{"compound": "a-HfO2 slab with 6.7 surface OH per nm²", "system": "reaction O-H* + Ta(NMe2)5 → O-Ta(NMe2)4* + HNMe2 (Ta(NMe2)5 = pentakis(dimethylamido)tantalum), 1.19 nm² cell, gas at 10 Pa", "method": "transition-state theory on r2SCAN+rVV10", "remark": "this method missed its lab check on sticking probabilities; a lower, reacted state exists; an upper limit; no saddle was found; one patch of a glass that a learned potential made", "log10(net TOF / s⁻¹) at 150 °C, without competing reactions": 4.1, "log10(net TOF / s⁻¹) at 250 °C, without competing reactions": 4.1, "log10(net TOF / s⁻¹) at 350 °C, without competing reactions": 4.0, "log10(net TOF / s⁻¹) at 450 °C, without competing reactions": 4.0}
{"compound": "third intermediate in the aqueous cleavage of the Hf-O bond of Hf(OH)3-OHf(OH)3 (a cluster model of HfO2) by H2O2 (keeping its O-O bond)", "system": "3 further explicit waters, etchant at 1 mol/L, a path on which the metal first binds the new group; at this point: with the bond whole and a new group other than water on the metal", "method": "ωB97M-V/SMD//B3LYP-D4", "Wiberg bond order between the central Hf and the leaving O": 0.46, "partial charge on the central Hf from IAO population analysis [e]": 1.69, "IAO charge on the leaving O [e]": -0.82}
{"compound": "β-Si3N4(0001) with 6.0 NH2 and 6.0 NH per nm²", "system": "band of the N-H stretch of weakly hydrogen-bonded NH bonded to two Si (one mode per cell) at the reacting site before the step N-H* + Hf(NEtMe)4 → N-Hf(NEtMe)3* + HNEtMe, 1.5 nm² cell", "method": "DFT (PBEsol)", "remark": "such values missed their lab check in r2SCAN+rVV10", "ν̃_harm [cm⁻¹]": 3162}
{"compound": "aqueous cleavage of the Si-H bond of Si-H on the dimer of a nine-atom cage cut from Si(100) and capped with H (a cluster model of silicon) by F⁻", "system": "3 further explicit waters, etchant at 1 mol/L, associative path", "method": "r2SCAN-D4/SMD//B3LYP-D4", "remark": "this method missed its lab check", "relative Gibbs energy of the pre-reactive complex (25 °C, separated reactants as zero) [kJ mol⁻¹]": 30.2, "free energy of TS1 with respect to the isolated reactants at 25 °C (Si–O formation with 2 H transfers) [kJ mol⁻¹]": 91.6, "G(first intermediate, adduct) − G(separated reactants) at 25 °C [kJ mol⁻¹]": 90.7, "Gibbs energy of the second transition state relative to the separated reactants (Si-F forms, Si-O breaks and 3 H transfers, 25 °C) [kJ/mol]": 130.8, "Gibbs free energy of the second intermediate (adduct) relative to the separated reactants at 25 °C [kJ mol⁻¹]": 49.4, "Gibbs energy of the third transition state relative to the separated reactants (Si-H breaks and H transfer, 25 °C) [kJ/mol]": 115.7}
{"compound": "gas-phase dissociative ionization e⁻ + AlMe(SiMe3) → Al(SiMe3)⁺ + CH3 + 2 e⁻", "method": "B2GP-PLYP-D3(BJ)//ωB97X-D3(BJ)", "remark": "not checked against measurements", "E_th (thermochemical, 0 K) [eV]": 8.61}
{"compound": "copper", "space_group": "Fm-3m", "system": "atomic H adsorbate on the (111)-oriented surface, unreconstructed, with the A step (close-packed, with a square microfacet), on the vicinal (557) surface with terraces 12.4 Å wide, one H per 7.6 Å of step", "method": "r2SCAN+rVV10 on rescaled PBEsol geometries", "remark": "not checked against measurements", "energy gain on moving from the preferred terrace site to the preferred step site (positive if more stable at the step) [eV]": 0.08, "change in step line energy upon H segregation from the terrace to the step edge [meV/Å]": -10, "log₁₀(θ_step/θ_terrace) for the most favorable step and terrace sites in the dilute Boltzmann limit at 25 °C": 1.3, "log₁₀(θ_step/θ_terrace) for the most favorable step and terrace sites in the dilute Boltzmann limit at 200 °C": 0.8, "log₁₀(θ_step/θ_terrace) for the most favorable step and terrace sites in the dilute Boltzmann limit at 400 °C": 0.6}
{"compound": "InGaZnO4:Sc (R3m, 25% substitution on the Zn site, [Sc] = 3.1×10²¹ cm⁻³)", "system": "crystal with Ga and Zn in separate layers, periodic array of neutral dopants, at the undoped r2SCAN lattice, no spin-orbit coupling", "method": "r2SCAN meta-GGA", "remark": "not checked against measurements; the valence band edge is ill-defined", "shift on doping of the fourth-lowest level into which the valence band edge splits [eV]": 5.648, "spectral weight of the fourth-lowest level into which the valence band edge splits [%]": 8.0}
{"compound": "amorphous Al2O3 with 7.2 OH per nm²", "system": "reaction C4H10O3P* + H* → C4H10 + HO3P* at a full inhibitor layer of butylphosphonic acid (bound by BuPO3H2 + OH* → PC4H10O3* + H2O; 5.4 per nm²), 1.11 nm² cell", "method": "HSE06-D3(BJ)//r2SCAN+rVV10", "remark": "r2SCAN+rVV10 missed its lab check on layers' densities and losses; one patch of a glass that a learned potential made; other bonds change too; the slab has a lower form", "reaction energy ΔE, products in the adsorbed state [eV]": -1.18, "reaction energy to the separated products [eV]": -1.01, "product desorption energy [eV]": 0.16}
{"compound": "HfSe2/In2S3 heterobilayer with polar α-In2Se3-type In2S3", "system": "1×1 on 1×1 cells, the polar layer strained to fit, the polar layer's dipole towards HfSe2, which lies on its fourfold side", "method": "optB86b-vdW", "remark": "not checked against measurements", "binding energy between the layers [meV/Å²]": 21.01, "perpendicular distance between facing atomic planes of neighbouring layers [Å]": 3.000}
{"compound": "diplatinum silicide", "space_group": "I4/mmm", "system": "Si_i defect", "method": "PBEsol + dilute-defect thermodynamics", "remark": "not checked against measurements", "effective defect formation energy in the stoichiometric compound at low temperature [eV]": 2.78}
{"compound": "α-cristobalite SiO2(101) with 4.9 single silanols per nm²", "system": "Ga atom (bonded to 3 N, and to O of the surface) of intact adsorbed Ga(NMe2)3, coverage 0.61 per nm²", "method": "PBEsol ΔSCF on r2SCAN+rVV10 geometries", "remark": "not checked against measurements; at best metastable, as a reacted form is lower", "core-level Ga 2p3/2 binding-energy shift (relative to Ga bonded to 3 N in gaseous Ga(NMe2)3) [eV]": 0.55}
{"compound": "adsorbed BO on Al-terminated θ-CuAl2(001)", "method": "rev-vdW-DF2", "net Bader charge of the adsorbate [e]": -1.62, "ΔΦ_ads at an area of 1.46 nm² per adsorbate [eV]": 0.19, "maximum harmonic vibrational wavenumber of the adsorbate [cm⁻¹]": 1287}